Calculated properties

r²SCAN+rVV10 predicts that CH2N5Rb (Pnma, orthorhombic) has an EFG tensor eigenvalue V_zz for Rb of 1.88 ×10²¹ V/m², a quadrupole asymmetry parameter for rubidium of 0.64, a magnitude of the Rb quadrupole coupling constant of 6.07 MHz, a highest ν_NQR(Rb) of 3.23 MHz, an EFG tensor eigenvalue V_zz for C of 1.61 ×10²¹ V/m² and a quadrupole asymmetry parameter for carbon of 0.08. r²SCAN+rVV10 gives IMoSe4 (P-1, triclinic) an EFG tensor eigenvalue V_zz for Mo of 2.34 ×10²¹ V/m², a quadrupole asymmetry parameter for molybdenum of 0.95, a magnitude of the Mo quadrupole coupling constant of 1.25 MHz, a highest ν_NQR(Mo) of 0.333 MHz, an EFG tensor eigenvalue V_zz for I of 41.5 ×10²¹ V/m² and a quadrupole asymmetry parameter for iodine of 0.42. r2SCAN predicts that Au4MnZr (P4/mmm, tetragonal) has an EFG tensor eigenvalue V_zz for Mn of -0.63 ×10²¹ V/m², a quadrupole asymmetry parameter for manganese of 0.00, a magnitude of the Mn quadrupole coupling constant of 5.02 MHz and a highest ν_NQR(Mn) of 1.51 MHz. r2SCAN gives CHf3Sb (Cmcm, orthorhombic) an EFG tensor eigenvalue V_zz for C of -0.41 ×10²¹ V/m², a quadrupole asymmetry parameter for carbon of 0.76, an EFG tensor eigenvalue V_zz for Sb of -6.58 ×10²¹ V/m², a quadrupole asymmetry parameter for antimony of 0.82, a magnitude of the Sb quadrupole coupling constant of 86.4 MHz and a highest ν_NQR(Sb) of 23.5 MHz.